Mn5Fe2(001) surface (space group C2/c, #15), 15.6 Å film; DFT (PBEsol) (remark: doubtful); mean distance to the nearest neighbour: 2.364 Å; distance between the film's outermost nuclei: 15.08 Å; shortest distance between two atoms: 2.332 Å
WAg (space group Cmme), (100) surface, 7.9 Å film; DFT (r2SCAN); density of states within about 0.2 eV of the Fermi level: 0.419 states/eV per atom
Y2C (space group P-3m1), (11-20) surface, 7.1 Å film; DFT (PBEsol); density of states within about 0.2 eV of the Fermi level: 0.603 states/eV per atom
MnAl2 (space group Fddd, #70); HISS; density of states within about 0.4 eV of the Fermi level: 0.409 states/eV per atom; spin polarisation near the Fermi level: -30.17 %; largest spin moment on one atom: 4.260 μB
Hg2ZnSeTe2(010) surface (space group Cm, #8), 8.8 Å film; DFT (r2SCAN); electron affinity: 4.19 eV
MgLaYAg (space group P4mm, #99); BEEF-vdW; density of states within about 0.4 eV of the Fermi level: 1.045 states/eV per atom
Lu2Sc4Al2N (space group I4/mmm, #139); PET-OMAD-S (machine-learned potential); energy of formation: -0.68 eV per atom
ZrPt7Ge2 (space group Fmmm, #69); r²SCAN+rVV10; density of states within about 0.4 eV of the Fermi level: 0.260 states/eV per atom
Li2IrI2Br4 (space group C2/m, #12); HSE06+D3(BJ) (remark: doubtful: the cells may be in different spin or electronic states, so their differences needn't come from the stated change); density of states within about 0.4 eV of the Fermi level: 0.250 states/eV per atom; energy of mixing from Li2IrBr6 and Li2IrI6 in the P-31m structure: -2.665 meV/atom
hexagonal magnesium boronitride, Mn_B defect, 1 in 6; DFT (r2SCAN); net spin moment of the cell: 4 μB; largest spin moment on one atom: 3.107 μB
Mn6SiGe3 (space group R3m, #160); PBEsol+DMFT; computed band gap: 0.00 eV
MgZnS2 (space group Pmc21, #26); mBEEF (remark: doubtful: it includes the strain energy of another functional's geometry); energy of formation: -1.26 eV per atom
Ni11SbGe4S16 (space group I-4m2, #119); HSEsol; density of states within about 0.4 eV of the Fermi level: 0.524 states/eV per atom
Y2PtNiC (space group P4/mmm, #123), neutral V_C defect, 30-atom cell, from the pure elements; N12; defect formation energy: 0.30 eV
Na3HoCl6(010) surface (space group P21/c, #14), 3.6 Å film; HSE03; net moment: 0.40 μB per atom
YZnPS, neutral V_Zn defect in a sheet, 32-atom cell, from the pure elements; PET-OMat-S (machine-learned potential); defect formation energy: 2.09 eV
TaNiB (space group Cmcm); DFT (PBEsol); density of states within about 0.2 eV of the Fermi level: 0.340 states/eV per atom
Ag2SnSSe2 (space group Cm, #8), Hg_Ag defect, 1 in 12; r²SCAN+SOC; computed gap between filled and empty levels: 0.000 eV
MgW4Ir5 (space group P4/mmm), Cr substituting for W (site 1 of 2), 1 in 16; DFT (r2SCAN); substitution energy: 0.33 eV
LaRhGe(110) surface (space group I41md, #109), 4.6 Å film; DFT (PBEsol); work function: 3.12 eV
SrLaIr4Ge4 (space group P4/mmm); r²SCAN+SOC; density of states within about 0.4 eV of the Fermi level: 0.356 states/eV per atom
SrPtGa3 (space group I4mm, #107), Zn_Pt defect, 1 in 5; DFT (PBEsol); substitution energy: 1.31 eV
NaAgGa2Se4 (space group I-4); evGW0@r²SCAN; computed band gap: 2.34 eV
MnFeCoNi (space group P3m1), (11-20) surface, 3.7 Å film; PET-OMat-S (machine-learned potential); surface energy: 2.43 J/m²